Simulation summary

Compound	Space group	Theory	Formation enthalpy [eV per atom]	experimental value
cubic K3Sc2V3O12	#230	DFT-PBEsol	-2.7	-
HBO2	P212121	r2SCAN+rVV10	-2.0	HBO2 (phase not stated): formation enthalpy -794.25 kJ/mol, or -2.058 eV/atom (298.15 K)
rhombohedral Mg3TeO6	#148	DFT (r2SCAN)	-2.3	-
monoclinic Rb2PbGeCl6	#7	DFT (r2SCAN)	-1.6	-
orthorhombic ordered Rb0.5K0.5AuI2	#23	r2SCAN+rVV10	-0.8	-
trigonal Tl3Bi3Te2Se4	#164	DFT (r2SCAN)	-0.4	-
rhombohedral Ni5Be3Si4	#166	DFT (r2SCAN)	-0.5	-
tetragonal NaLi2BN2	#107	DFT (r2SCAN)	-0.9	-
hexagonal ordered Mg0.5Zn0.5O	#187	hybrid DFT (HSE06)	-2.1	-
Nb2CAs MAX phase	P63/mmc	r2SCAN+rVV10	-0.8	-
monoclinic ordered BaMgSe0.5S1.5	#8	r2SCAN+rVV10	-2.0	-
orthorhombic HfTe5	#63	r2SCAN+rVV10	-0.5	-
SbF3	Ama2	r2SCAN+rVV10	-2.5	formation enthalpy -915.5 kJ/mol (orthorhombic, 298 K)
triclinic CsWB3O8	#1	DFT (r2SCAN)	-2.5	-
Na3YHg4	Im-3m	DFT (r2SCAN)	-0.3	-
tetragonal GdSbO2Br2	#99	r2SCAN+rVV10	-2.2	-
monoclinic La2BrF7	#8	r2SCAN+rVV10	-3.6	-
monoclinic InGa2AsTe3	#8	r2SCAN+rVV10	-0.4	-
tetragonal Cs2AgCl4	#139	r2SCAN+rVV10	-1.7	-
monoclinic K2Tl2SiTe4	#15	DFT (r2SCAN)	-0.6	-
trigonal Ca2Tl9N	#164	r2SCAN+rVV10	-0.3	-
Ca3FeAs3	Pnma	DFT (r2SCAN)	-1.1	-
MgHg2ZnS4	I-4	DFT (r2SCAN)	-0.8	-
NaMnBi	Cmcm	r2SCAN+rVV10	-0.3	-
hexagonal La3CuSnO7	#173	DFT (r2SCAN)	-2.8	-
orthorhombic Dy2Pd3Ga5	#72	DFT (r2SCAN)	-0.8	-
Ra3Ba2Ge3	I-42m	DFT (r2SCAN)	-0.5	-
rhombohedral Mg3Hg3CdPb	#166	DFT-PBEsol	-0.1	-
tetragonal Mo3B2	#127	DFT (r2SCAN)	-0.4	-
triclinic Ac2AsO4(N3)	#2	r2SCAN+rVV10	-2.1	-
monoclinic Li3Sc(BO3)2	#5	DFT (r2SCAN)	-2.8	-
triclinic PbNiF8	#2	r2SCAN+rVV10	-1.9	-